an extra In atom in organosilicate glass (SiCOH) with one methyl group to each Si (for q = +1, averaged over cells with only the lowest-energy site of each counted) was studied in DFT-r2SCAN (remark: the glass is a bond-switching model), where its Bader partial charge of indium equals 0.87 e and its total magnetisation equals 0 μB.

gas-phase negative ion formation via e⁻ + CF<sub>2</sub>Br<sub>2</sub> → CF<sub>2</sub>Br⁻ + Br was studied in CCSD(T)//ωB97X-D3(BJ) (remark: not checked against measurements), where its thermochemical onset at 0 K equals 0.42 eV.

a free-standing (110) film of 8 cation layers cut from tetragonal (P42/nmc) Hf0.5Zr0.5O2 (indexed on a 3.6 × 3.6 × 5.2 Å cell, Hf and Zr in alternate planes, with 2 × (O replaced by 2 F) on each face per 26 Å² cell) was studied in r²SCAN+rVV10 (remark: not checked against measurements; it may have no barrier to the lower form; only metastable), where its bulk-referenced out-of-plane strain between cation planes 1 and 2 (labeled from the higher-vacuum-level side) equals 6.6 %, its bulk-referenced out-of-plane strain between cation planes 2 and 3 (labeled from the higher-vacuum-level side) equals -5.9 %, its bulk-referenced out-of-plane strain between cation planes 3 and 4 (labeled from the higher-vacuum-level side) equals 6.2 %, its bulk-referenced out-of-plane strain between cation planes 4 and 5 (labeled from the higher-vacuum-level side) equals -2.2 %, its bulk-referenced out-of-plane strain between cation planes 5 and 6 (labeled from the higher-vacuum-level side) equals 0.5 % and its bulk-referenced out-of-plane strain between cation planes 6 and 7 (labeled from the higher-vacuum-level side) equals -1.6 %.

1L-ZrSe<sub>2</sub> on polar 1L-In<sub>2</sub>S<sub>3</sub> (α-In<sub>2</sub>Se<sub>3</sub> type) ((1×1) on (1×1), polar sheet strained to be commensurate, its out-of-plane polarisation away from the ZrSe<sub>2</sub> stacked on its six-fold coordinated side) was studied in r²SCAN+rVV10 (remark: not checked against measurements), where its VBM at Γ relative to the vacuum level above equals -6.007 eV, its proportion of the valence-band-edge state localised in layer 1 from the bottom equals 0.00 %, its proportion of the valence-band-edge state localised in layer 2 from the bottom equals 100 %, its vacuum-aligned CBM at the Gamma point (top-side vacuum reference) equals -5.537 eV, its layer 1 contribution to the CBM (layers counted from the bottom) equals 96 % and its layer 2 contribution to the CBM (layers counted from the bottom) equals 4 %.

Within PBE0-D3(BJ) on r²SCAN+rVV10 geometries, the reaction Si-C + HCl → Si-Cl + H-C of one molecule with one Si-C bond in organosilicate glass (SiCOH) with CH2 as a quarter of its bridges (modelled as Si32C16O48H32) (at one 1.85 Å bond picked as typical, with the attacked Si bonded to 2 O and 2 C, and the leaving C to 2 H and 2 Si at angles of 110°, 110° and 111° to the bond) (remark: the same calculation in r2SCAN+rVV10 missed its lab check on reaction energies; the glass is a bond-switching model) is found to have an energy of the product minus that of the free molecule plus the empty glass of -0.10 eV.

Within LAK on r²SCAN geometries, an O atom (bonded to 2 Ga; 3.89 Å from the defect) at interstitial H (charge -1; as H on metal; nearest metals Zn at 1.7 Å, In at 1.9 Å, Ga at 3.1 Å, Ga at 3.4 Å and Zn at 3.4 Å) in amorphous InGaZnO<sub>4</sub> with a low mass density of 5.53 g cm⁻³ (remark: such values missed their lab check; a learned potential made the glass; usually not the lowest form at this charge) is found to have a NQCC C_Q for ¹⁷O of 4.60 MHz.

An O atom (neighbours In at 2.07 Å (which has 5 O), In at 2.08 Å (6 O), In at 2.09 Å (5 O)) in glassy In<sub>2</sub>O<sub>3</sub> (defect-free, melt-quenched sample 2) was studied in r²SCAN ΔSCF (remark: not checked against measurements; a learned potential made the glass), where its O 1s XPS binding energy shift vs. the mean over O atoms in the defect-free film equals -0.53 eV.

CO/CoSi(100) with mixed Co/Si termination was studied in optB88-vdW//rev-vdW-DF2 (remark: the same calculation in rev-vdW-DF2 missed its lab check), where its E<sub>ads</sub> (negative if bound) equals -2.04 eV and its formation energy taking CH<sub>4</sub>(g), H<sub>2</sub>O(g) and H<sub>2</sub>(g) as reference states equals 0.59 eV.

MoF5 adsorbed on Mo/Si-terminated tetragonal MoSi2(110) was studied in r²SCAN+rVV10//rev-vdW-DF2 (remark: the same calculation in rev-vdW-DF2 missed its lab check on binding energies), where its harmonic ΔG<sub>ads</sub> at 200 °C, 10 Pa equals -2.21 eV, its harmonic ΔG<sub>ads</sub> at 300 °C, 10 Pa equals -1.91 eV and its harmonic ΔG<sub>ads</sub> at 400 °C, 10 Pa equals -1.62 eV.

A surface Ti atom (bonded to 5 O; 1.7 Å below the surface's top heavy atom; one of 9 alike) of hydroxylated anatase TiO2(001), with 4.7 terminal OH per nm² was studied in PBEsol ΔSCF on r²SCAN+rVV10 geometries (remark: the real surface's full reconstruction is left out; its calibration, in a metal, may not carry over; less sure for a transition metal in a compound), where its Ti 2p3/2 BE (vs. E<sub>vac</sub>, one-point calibration to experiment) equals 462.79 eV.

A defect pair of Mg substituting for Si and P substituting for Si (Mg<sub>Si</sub>–P<sub>Si</sub>) in beta-Si<sub>3</sub>N<sub>4</sub> (charge -1, C1 symmetry, local vibrational mode: the highest of 4 found about its light atoms, mostly of atoms other than the defect's P) was studied in RPBE at r²SCAN's lattice (remark: further local modes may be missing), where its harmonic frequency ω equals 1205 cm⁻¹.

An F atom (bonded to Si) of gaseous fluorotrimethylsilane (SiMe3F) (gas phase, single molecule) was studied in r²SCAN on r²SCAN+rVV10 geometries, where its ground-state partial charge on F from Bader analysis equals -0.86 e and its Bader charge on F in the core-hole state, including the charge of the hole equals -0.01 e.